First-principles data

crystal, symmetry, case, theory, remark, result
PdGeS3, -, sheet, HSE06, doubtful: this method may have relaxed the cell to another structure than the given one, computed widest gap near the Fermi level 2.861 eV; computed gap between filled and empty levels 2.861 eV
Pt5S4Se5Te, "P3m1, No. 156", "indium atom occupying a platinum lattice site (In(Pt)) (site 3 of 5), 1 in 15", rVV10, -, substitution energy 0.09 eV
copper(I) tetracyanoborate (CuBC4N4), "P-43m, No. 215", "selenium atom occupying a nitrogen lattice site (Se(N)), 12.5% Se", DD-r2SCANH, -, net spin moment of the cell 1 μB; largest spin moment on one atom 0.449 μB
Fe3Co4Pd3, "P3m1, No. 156", "copper atom occupying a palladium lattice site (Cu(Pd)) (site 3 of 3), 11.1% Cu", r²SCAN, -, density of states within about 0.4 eV of the Fermi level 0.783 states/eV per atom; spin polarisation near the Fermi level -65.56 %; largest spin moment on one atom 2.891 μB
BaPd3Ga4, "P4/mmm, No. 123", "neutral gallium vacancy defect (Vac(Ga)), 32-atom cell, from the pure elements", SOGGA, doubtful: it includes the strain energy of another functional's geometry, formation energy 1.79 eV
ZrP2O6F2, -, "Cl substituting for F in a sheet, 1 in 6", HSE06, doubtful, ionization potential 9.00 eV
BaLa2Zn3, P4/mmm, -, PBEsol, -, bulk modulus 41 GPa
SrCaAuAg, -, "(110) film, about 8 Å thick, with Zn for the outermost Ag", HISS, -, work function 2.74 eV
infinite-layer SrCuO2, "P4/mmm, No. 123", -, r²SCAN, -, density of states within about 0.4 eV of the Fermi level 0.182 states/eV per atom
Mn2CoZn, "F-43m, No. 216", -, r²SCAN, doubtful: it includes the strain energy of another functional's geometry, formation energy 0.10 eV per atom
SrMgAu2Ga2, P-3m1, "(10-10) surface, 11.6 Å film", PET-OMat-S (machine-learned potential), -, surface energy 0.92 J/m²
H2P2ZrO6, -, "nitrogen atom occupying an oxygen lattice site (N(O)) in a sheet, 1 in 18", PBEsol, doubtful, ionization potential 6.02 eV